With r2SCAN+rVV10//rev-vdW-DF2, we obtain for Br loss from MoO2Br2* to give MoO2Br* and Br* on the Si-terminated (112) facet of tetragonal-phase MoSi2 already carrying 19.4 Mo adatoms per nm² (supercell area of 1.24 nm²) (remark: the same calculation in rev-vdW-DF2 missed its lab check on clean surfaces' barriers; the surface itself rearranges; the layer rearranges into a lower form than its reference; only an estimate, as no saddle converged; the clean surface's value is doubtful) a transition-state energy relative to that on the clean surface, both referenced to the gas phase of -4.67 eV. Calculations on Al(CH3)2 adsorbed on Al/Rh-terminated RhAl(110) precovered with 3.0 CH2CHCH2 per nm² (1.01 nm² cell) with rev-vdW-DF2 yield an adsorbate net charge from Bader charge analysis of 0.48 e, a change in work function due to adsorption of 0.31 eV and a highest harmonic vibrational frequency of the adsorbate of 3032 1/cm. Calculations on the Si–C complex (Si_C–C_i) in cubic diamond (C) (charge +1, spin 1/2, about Cs symmetry, nucleus: C with 3 C at 1.30 to 1.40 Å, part of the defect, 1.3 Å from the atom with the most spin) with r2SCAN on HSE06 geometries (remark: in a test radical the isotropic part was over 25% off the all-electron value) yield an isotropic ¹³C hyperfine coupling constant of -17.7 MHz and a dipolar ¹³C hyperfine coupling constant T (A∥ = a_iso + 2T) of -2.47 MHz. With PBEsol on HSE06 geometries, we obtain for the Al–F complex (Al_Si–F_C) in 4H-SiC (4H polytype, charge +1, spin 1/2, on the hexagonal site of Si and the quasi-cubic site of C, about Cs symmetry, nucleus: Si with 4 C at 1.87 to 1.91 Å, 2.89 Å from the atom with the most spin, mean of 2 alike) (remark: this charge is never the stable one) an atomic spin population (Voronoi partitioning) of 0.016 electrons.